Ni4Al3Pt in Im-3m by PET-OMat-S (machine-learned potential) => elastic stiffness c11 173.4 GPa, elastic stiffness c12 180.4 GPa, elastic stiffness c44 141.5 GPa
In2CO in R-3m by MACE-MPA-0 (machine-learned potential) => elastic stiffness c11 189.5 GPa, elastic stiffness c12 101.2 GPa, elastic stiffness c13 82.60 GPa, elastic stiffness c33 272.9 GPa, elastic stiffness c44 8.45 GPa
SnCdHgSe3 in P3m1 by PET-OMat-S (machine-learned potential) => elastic stiffness c11 34.12 GPa, elastic stiffness c12 43.52 GPa, elastic stiffness c13 26.25 GPa, elastic stiffness c33 53.53 GPa, elastic stiffness c44 -27.39 GPa
cuprite-type Ag2O by GGA-PBE => elastic stiffness c11 70.23 GPa, elastic stiffness c12 66.93 GPa, elastic stiffness c44 -0.74 GPa
NaLiO2 in P6_3/mmc by GGA-PBEsol (remark: doubtful: the cell is unstable against strain in DFT) => elastic stiffness c11 25.39 GPa, elastic stiffness c12 163.2 GPa, elastic stiffness c13 12.72 GPa, elastic stiffness c33 95.69 GPa, elastic stiffness c44 14.52 GPa
KLiS2 in P6_3/mmc by MACE-MPA-0+D3(BJ) (machine-learned potential) => elastic stiffness c11 -38.54 GPa, elastic stiffness c12 122.4 GPa, elastic stiffness c13 14.73 GPa, elastic stiffness c33 47.19 GPa, elastic stiffness c44 4.14 GPa
TaSTe in F-43m by AM05 (remark: doubtful: the cell is unstable against strain in DFT) => elastic stiffness c11 37.17 GPa, elastic stiffness c12 53.28 GPa, elastic stiffness c44 -0.01 GPa
AgAuCuSn in P3m1 by PET-OMAD-S (machine-learned potential) => elastic stiffness c11 91.65 GPa, elastic stiffness c12 97.06 GPa, elastic stiffness c13 77.84 GPa, elastic stiffness c33 151.8 GPa, elastic stiffness c44 29.49 GPa
Ag in Im-3m by MACE-MPA-0 (machine-learned potential) => elastic stiffness c11 76.10 GPa, elastic stiffness c12 81.15 GPa, elastic stiffness c44 56.60 GPa
MgCd3Sn4O8 in P3m1 by CHGNet 0.3.0 (machine-learned potential) => elastic stiffness c11 51.58 GPa, elastic stiffness c12 47.95 GPa, elastic stiffness c13 31.99 GPa, elastic stiffness c33 53.93 GPa, elastic stiffness c44 6.51 GPa
Nb2Se5 in I4/mmm by SevenNet-l3i5 (machine-learned potential) => elastic stiffness c11 52.96 GPa, elastic stiffness c12 55.29 GPa, elastic stiffness c13 31.54 GPa, elastic stiffness c33 44.50 GPa, elastic stiffness c44 5.90 GPa
ScAl2BSb4 in P3m1 by PET-MAD-S 1.6 (machine-learned potential) => elastic stiffness c11 71.76 GPa, elastic stiffness c12 22.60 GPa, elastic stiffness c13 37.73 GPa, elastic stiffness c33 131.3 GPa, elastic stiffness c44 -21.56 GPa
AgNbP2 in R-3m by PET-OMat-S (machine-learned potential) => elastic stiffness c11 143.3 GPa, elastic stiffness c12 87.64 GPa, elastic stiffness c13 59.58 GPa, elastic stiffness c33 157.3 GPa, elastic stiffness c44 -17.37 GPa
NbNi in P-6m2 by SevenNet-0 (machine-learned potential) => elastic stiffness c11 148.8 GPa, elastic stiffness c12 187.0 GPa, elastic stiffness c13 121.2 GPa, elastic stiffness c33 211.9 GPa, elastic stiffness c44 46.90 GPa
LaScO3 in P3m1 by GGA-PBE (remark: doubtful: the cell is unstable against strain in DFT) => elastic stiffness c11 181.8 GPa, elastic stiffness c12 135.2 GPa, elastic stiffness c13 63.69 GPa, elastic stiffness c33 110.5 GPa, elastic stiffness c44 54.18 GPa
Mn2SbCd in P-6m2 by PET-OMat-S (machine-learned potential) => elastic stiffness c11 43.74 GPa, elastic stiffness c12 46.38 GPa, elastic stiffness c13 37.62 GPa, elastic stiffness c33 64.47 GPa, elastic stiffness c44 35.98 GPa
Ti in Fm-3m by SevenNet-0 (machine-learned potential) => elastic stiffness c11 97.69 GPa, elastic stiffness c12 99.06 GPa, elastic stiffness c44 22.31 GPa